- bare Cu(111), reaction HfCl4 → HfCl3* + Cl* at a full inhibitor layer of butylphosphonic acid (bound by BuPO3H2 → PC4H10O3* + ½ H2; 5.4 per nm²), less one molecule per cell,, 1.48 nm² cell: rev-vdW-DF2//r2SCAN+rVV10 (remark: not checked against measurements; from a constrained structure, not a true saddle; the inhibitors move aside, over an unknown barrier; the reference layer relaxed to a lower form; the top may be a constrained point on the way into the layer) transition-state energy referenced to the reactants at infinite separation 0.64 eV, change in transition-state energy due to the inhibitor (inhibited − uninhibited, most favorable site on each) 1.28 eV
- BH2OC(CF3)(CHC(CF3)(O))* → hfac* + BH2* on Rh(111), hfac: hexafluoroacetylacetonate: optB88-vdW//rev-vdW-DF2 (remark: the same calculation in rev-vdW-DF2 missed its lab check; the barrier may be far too high, as the path may not begin at the reactant's lowest pose) ETS − E(gas-phase reactant) -1.59 eV
- amorphous InGaZnO4, O atom (bonded to 1 In, 1 Ga and 1 Zn; 3.41 Å from the defect) at an O vacancy (charge 0; the missing O was bonded to 1 In, 1 Ga and 1 Zn; nearest metals Zn at 1.7 Å, Ga at 1.7 Å, In at 2.5 Å, Ga at 2.6 Å and In at 2.9 Å): HSE06 on r2SCAN geometries (remark: such values missed their lab check; a learned potential made the glass; includes a lasting rearrangement of the glass) nuclear quadrupole coupling constant C_Q of ¹⁷O -2.79 MHz
- cubic Al3Sc (Pm-3m), freestanding 0.72 nm thick membrane with (110) surface orientation, made, 5 atomic planes, Al termination on each side, ordered Cl adsorption on the top surface at 4.2 atoms nm⁻², [001] transport at 300 K, from projections onto atom-centered spheres: DFT (r2SCAN) relative contribution of adsorbed chlorine to the ballistic conductance 2.1 %, fraction of the ballistic conductance carried by layer 1 from the top (Al) 8.8 %, G_layer/G_total (ballistic, layer 2 from the top, Al/Sc) 37.0 %, fraction of the ballistic conductance carried by layer 3 from the top (Al) 7.8 %, G_layer/G_total (ballistic, layer 4 from the top, Al/Sc) 31.8 %, fraction of the ballistic conductance carried by layer 5 from the top (Al) 12.5 %
- ZrO2:Ti (Pca2₁, Ti on 6.25% of cation sites), (111)-oriented film at -3% biaxial strain, single Zr30Ti2O64 special quasirandom structure: r2SCAN+rVV10 cell volume normalized per cation site 32.39 Å³, mean polar displacement of the anions from their fluorite sites 0.314 Å, in-plane film stress, averaged over the two in-plane directions (tensile > 0) -12.9 GPa
- the reaction SiH4* + I* → SiH3* + HI* on Mo(110): rev-vdW-DF2 (remark: not checked against measurements) ΔEr (each adsorbed species calculated separately) 2.08 eV
- a-InGaZnO (In:Ga:Zn = 5:1:3), In atom (bonded to 6 O; 2.90 Å from the defect) at interstitial H (charge +1; as a hydroxyl; nearest metals Zn at 2.4 Å, In at 2.7 Å, In at 2.9 Å, In at 2.9 Å and In at 2.9 Å): DFT (r2SCAN) (remark: such values missed their lab check, which had only other elements; a learned potential made the glass; includes a lasting rearrangement of the glass) ¹¹⁵In quadrupole coupling C_Q (eQV_zz/h) -184 MHz, electric field gradient asymmetry parameter 0.34
- gaseous SiCpF3, name: (cyclopentadienyl)trifluorosilane: ωB97M-V without VV10//ωB97X-D3(BJ) (remark: not checked against measurements) mean static electronic polarizability volume α′ 11.4 Å³